First-principles data

## LaMg11Al [C2/m]
r²SCAN results
colour CIELAB (L*): 90
colour CIELAB (a*): 1
colour CIELAB (b*): 1
colour CIELAB (C*): 1